| Crystal | System | Functional | Remark | Result |
|---|---|---|---|---|
| film of YPd3(110) on CaMg2N2(10-11) | - | r²SCAN+rVV10 | - | shortest interatomic distance across the interface 2.16 angstrom; interfacial dipole shift 2.00 eV |
| a-Al2O3–crystalline ZrAlN2 interface, interfacial oxygen 4.5 nm⁻² | - | r²SCAN with HSE06 band edges | a learned potential made the glass; doubtful | EF − Ev at the interface 4.511 eV |
| Ti2Ga–c-BN(110) interface | - | r²SCAN with HSE06 band edges | this method failed its lab check | Ec − EF at the interface 3.28 eV; EF − Ev at the interface 2.51 eV |
| a-ZrO2–Sr3Hf interface | - | r2SCAN | a learned potential made the glass | vacuum work function of the separated metal slab 2.759 eV |
| amorphous Be2Ta2O7 on 4H-SiC | - | r2SCAN | a learned potential made the glass | volumetric mass density of the gate dielectric 5.757 g/cm3; high-frequency dielectric constant of the insulator 3.471 |
| Pnma Ni2Si(001) on Pnma Ca2Sn(100) | - | r²SCAN+rVV10 | - | shortest interatomic distance across the interface 2.47 angstrom; interfacial dipole shift 2.43 eV |
| Zr2Ag–InAs(001) interface | - | r²SCAN with HSE06 band edges | this method failed its lab check | Ec − EF at the interface -0.45 eV; EF − Ev at the interface 0.70 eV |
| Nb3Au2 on AlGaN2(10-10) | - | r2SCAN | - | interfacial energy per unit area (γ_int) 1.15 J/m² |
| film of Ag(100) on LaYO3(100) | - | r²SCAN+rVV10 | this method failed a lab check: work of separation | work of separation 1.01 J/m² |
| film of NiSi(001) on Cs2PtC2(10-10) | - | r²SCAN+rVV10 | this method failed a lab check: work of separation | work of separation 0.60 J/m² |
| Ni2AsTe2 (2L) | - | r²SCAN+rVV10 | - | out-of-plane interlayer stiffness 40.6 GPa/nm; tangential stiffness 11.1 GPa/nm; vertical distance between the layers' facing surface atoms 3.368 angstrom |
| F interstitial at the NiSi/Si interface with NiSi(101) ∥ Si(111) | impurity sheet density 1.95×10¹⁴ cm⁻² | HSE06 | another sort of site lies lower; a lone dopant may differ; an idealized interface; the same calculation in r2SCAN failed its lab check | electron Schottky barrier height 0.86 eV; φB,p 0.30 eV |
| amorphous Ge0.9La0.1O1.42N0.35 on Si3Ge | - | dielectric-dependent PBE0 | a learned potential made the glass; this method failed its lab check | theoretical band gap of the dielectric 5.027 eV |
| Pb–6H-SiC(0001) interface | - | r²SCAN with HSE06 band edges | this method failed its lab check | Ec − EF at the interface 1.13 eV; EF − Ev at the interface 1.78 eV |
| NaLuS2(10-14) on top of In2S3(001) | - | r²SCAN+rVV10 with HSE06 band edges | - | valence band offset Ev(NaLuS2) − Ev(In2S3) 0.13 eV; conduction band offset Ec(NaLuS2) − Ec(In2S3) 1.44 eV |
| ZrH2(101) on top of Dy2O3(110) | - | r²SCAN+rVV10 with HSE06 band edges | this method failed a lab check: a barrier's change between two metals on one substrate; 4f levels left out | Ec − EF at the interface 1.51 eV; EF − Ev at the interface 3.98 eV |